First-principles data

NaZnAs (space group P-6m2, hexagonal) / r²SCAN / theoretical smallest direct gap 0.810 eV
β-Ga2O3 (space group C2/m, monoclinic), uniaxial [100] strain of -2.4% / HSE / theoretical smallest direct gap 4.214 eV [observed: unstrained Ga2O3 (β, C2/m): smallest direct gap = 4.9 eV (ARPES)]
InB3P2Sb2 (space group P-4m2) / HSE / theoretical smallest direct gap 0.530 eV / Voigt–Reuss–Hill shear modulus 77.89 GPa / Young's modulus (Voigt–Reuss–Hill average) 187.4 GPa / single-crystal elastic constant C11 216.8 GPa / single-crystal elastic constant C12 24.75 GPa / single-crystal elastic constant C13 63.98 GPa
Ba3SrTa2O9 (space group P-3m1, trigonal), -1% biaxial strain parallel to (0001) / MS2 / theoretical smallest direct gap 3.792 eV
MgGa2SiN4 (space group I-42m, tetragonal), +1.5% biaxial strain parallel to (001) / r²SCAN+D4 / theoretical smallest direct gap 3.361 eV
InSbS3 (space group C2/m), -1% biaxial strain in the (100) plane / LDA / theoretical smallest direct gap 1.184 eV
Ba3GeSe5 (space group I4/mcm, tetragonal) / HSE / theoretical smallest direct gap 1.788 eV
KLi2F3 (space group Immm, orthorhombic), -1.6% biaxial strain parallel to (010) / GW (G0W0 from HSE06) / theoretical smallest direct gap 11.97 eV
Ba2LaBiO6 (space group C2/m, monoclinic), uniaxial [010] strain of -3% / HSE / theoretical smallest direct gap 3.924 eV / ΔE vs. the undeformed cell 6.682 meV per atom / uniaxial stress (+ tensile, − compressive) -4.237 GPa [observed: unstrained Ba2LaBiO6 (monoclinic double perovskite, C2/m): optical gap = 1.77 eV (powder, diffuse reflectance)]
bismuthinite (Bi2S3) (space group Pnma, orthorhombic), +0.75% biaxial strain parallel to (100) / GW (G0W0 from r²SCAN) / theoretical smallest direct gap 1.921 eV [observed: Bi2S3 (Pnma): smallest direct gap = 1.7 eV (electrodeposited film)]
Cu2Sc2SeSTe2 (space group C2, monoclinic) / HISS / theoretical smallest direct gap 1.271 eV / hole effective mass (harmonic mean over directions) 0.324 mₑ
LiRbK2OI2 (space group I4mm, tetragonal) / r²SCAN / theoretical smallest direct gap 2.309 eV